r2SCAN+rVV10 predicts that AgMo(PO<sub>4</sub>)F<sub>2</sub> in Cmcm, orthorhombic has a largest atomic moment of 0.97 μB, a magnetisation of 0.00 T and a lead of parallel spins over the best other order of -10 meV per magnetic atom.

r2SCAN predicts that Sc<sub>3</sub>Co<sub>3</sub>GaGe<sub>2</sub> in P-62m, hexagonal has a shear modulus of 72 GPa and a Young's modulus of 177 GPa.

r2SCAN+rVV10 predicts that Li2MgAs2 in Cm (remark: the crystal is unstable) has an energy given off on taking up O2 of 9.90 eV per molecule.

r2SCAN gives RuWO4 in P-421m a formation energy of -1.77 eV per atom.

PBEsol+DMFT at 600 K with a fixed double counting, paramagnetic gives Co<sub>4</sub>GeSi in P3m1, trigonal (double counting: fixed, bands: pbesol, kelvin: 600) a paramagnet's gap by DMFT of 0.0 eV, a mass enhancement by DMFT of 3.34, an electronic heat capacity coefficient γ by DMFT, per formula unit of 126.6 mJ/(mol K²), a paramagnet's largest lasting local moment along one axis by DMFT of 1.27 μB and a largest instantaneous local moment along one axis by DMFT of 1.69 μB.

r2SCAN predicts that SrSc<sub>2</sub>SiO<sub>6</sub> in C2, monoclinic has a computed band gap of 4.77 eV.

r2SCAN+U predicts that Cu<sub>3</sub>ZnFe<sub>8</sub>O<sub>16</sub> in P1, triclinic has a volume of 10.6 Å³ per atom.

Experiment gives TiO (C2/m) a density of 4.93 g/cm³ (α, monoclinic, theoretical density). r2SCAN+U gives alpha-TiO a density of 4.77 g/cm³ and a states at Fermi level of 0.225 per eV per atom.

r2SCAN predicts that the (100) Cs<sub>2</sub>MgGe<sub>4</sub> surface in Cmcm, orthorhombic has a surface energy of 0.25 J/m².

r2SCAN gives the (110) Ta<sub>2</sub>ReSi surface in P4<sub>2</sub>/nbc, tetragonal a work function of 4.38 eV.

r2SCAN predicts that Rh<sub>2</sub>Pt<sub>3</sub>Zn<sub>3</sub> in Pmmm, orthorhombic has a formation energy of -0.38 eV per atom.

r2SCAN+rVV10 gives Au2SnO4 in Pc a volume of 13.7 Å³ per atom.